With r2SCAN+rVV10, we obtain for the β-SeO₂(110) surface an E_vac − E_VBM of 7.78 eV. Calculations on the monoclinic OsSbSe(010) surface [P2₁/c] with r2SCAN+rVV10 yield an E_vac − E_VBM of 4.96 eV. With DFT (r2SCAN), we obtain for the CsCl-type SrO(211) surface an E_vac − E_VBM of 3.61 eV. With r2SCAN+rVV10, we obtain for the wurtzite-derived Mg₂PN₃(100) surface an E_vac − E_VBM of 3.80 eV. With r2SCAN+rVV10, we obtain for the (001) surface of RbPrTe4 [P4/nbm] (remark: 4f levels left out) an E_vac − E_VBM of 1.57 eV. With DFT (r2SCAN), we obtain for the (013) surface of Sc2TeS2 [Fddd] an E_vac − E_VBM of 5.40 eV. Calculations on the (01-12) surface of PbNiF6 [R-3] with DFT (r2SCAN) yield an E_vac − E_VBM of 8.58 eV. Calculations on the tetragonal ordered ZnTe₀.₅S₀.₅(102) surface [I4̄2d] with r2SCAN+rVV10 yield an E_vac − E_VBM of 5.77 eV. With r2SCAN+rVV10, we obtain for the monoclinic SiSeS(100) surface [P2₁/c] an E_vac − E_VBM of 6.33 eV. With r2SCAN+rVV10, we obtain for the rhombohedral La₃BiS₆(0001) surface [R3̄] an E_vac − E_VBM of 5.23 eV. Calculations on the monoclinic Rb₂PaF₇(101̄) surface [C2/c] with DFT (r2SCAN) yield an E_vac − E_VBM of 8.03 eV. With DFT (r2SCAN), we obtain for the tetragonal Zn₅In₂S₈(100) surface [I4̄m2] an E_vac − E_VBM of 6.19 eV.